Calculated properties

We ran GGA-PBEsol on Be2Cd2Se3Te in Pm and found that its lowest q = 0 optical phonon frequency ν_opt (minus sign if imaginary) is 13.23 1/cm.
We ran SevenNet-0+D3(BJ) (machine-learned potential) on Rb2CaMgF6 in Fm-3m (at 1.5 GPa) and found that its lowest q = 0 optical phonon frequency ν_opt (minus sign if imaginary) is 72.22 1/cm.
We ran PET-OMat-S (machine-learned potential) on In8PAs7 in R3m and found that its lowest q = 0 optical phonon frequency ν_opt (minus sign if imaginary) is 22.64 1/cm, its average lattice thermal conductivity at 300 K is 16.50 W/mK, its 300 K lattice thermal conductivity (LTC) transverse to the c axis is 16.93 W/mK, its c-axis lattice thermal conductivity at 300 K is 15.65 W/mK and its average κL at 300 K (isotopically pure) is 16.52 W/mK.
When LuAl in Pm-3m (-0.8% uniaxial strain along [001]) is calculated with r²SCAN (remark: doubtful: the differences between the cells may be largely numerical noise or rounding), the lowest q = 0 optical phonon frequency ν_opt (minus sign if imaginary) is 240.1 1/cm.
We ran r²SCAN on InAlSb2 in P3m1 (-1.5% biaxial strain in the (0001) plane) and found that its lowest q = 0 optical phonon frequency ν_opt (minus sign if imaginary) is 39.76 1/cm, its average lattice thermal conductivity at 300 K is 16.50 W/mK, its 300 K lattice thermal conductivity (LTC) transverse to the c axis is 17.87 W/mK, its c-axis lattice thermal conductivity at 300 K is 13.76 W/mK and its average κL at 300 K (isotopically pure) is 16.67 W/mK.
We ran vdW-DF3-opt1 on TiV3 in P4/mmm and found that its lowest q = 0 optical phonon frequency ν_opt (minus sign if imaginary) is 63.13 1/cm.
When Hg3TeS2 in C2 is calculated with GGA-PBEsol, the lowest q = 0 optical phonon frequency ν_opt (minus sign if imaginary) is 23.40 1/cm.
We ran PET-MAD-S 1.6 (machine-learned potential) on NbAlC in P4/nmm and found that its lowest q = 0 optical phonon frequency ν_opt (minus sign if imaginary) is 148.2 1/cm.
When TiTa2W3 in Cmm2 is calculated with EAM (force field), the lowest q = 0 optical phonon frequency ν_opt (minus sign if imaginary) is 40.00 1/cm.
We ran GGA-PBEsol on Al3GaC2O2 in Fmm2 (+1.6% uniaxial strain along [010]) and found that its lowest q = 0 optical phonon frequency ν_opt (minus sign if imaginary) is 162.8 1/cm.
We ran PET-OMat-S (machine-learned potential) on Y2Fe2CSi2 in C2/m and found that its lowest q = 0 optical phonon frequency ν_opt (minus sign if imaginary) is 154.4 1/cm.
We ran SOGGA on Ga5N2As3 in R3m and found that its lowest q = 0 optical phonon frequency ν_opt (minus sign if imaginary) is 42.84 1/cm.